Calculated properties

formula	system	functional	remark	IIR per cell (in-plane, x + y) [km/mol]
clean β-Si3N4(0001) slab	band of the symmetric C-H stretch of CH3 bonded to N (3 modes per cell) at the reacting site after the step Hf(NEtMe)4 → Hf(NEtMe)3* + NEtMe*, lateral cell size 1.5 nm²	DFT-PBEsol	not checked against measurements; the product may have lower forms; rough, from few k-points	76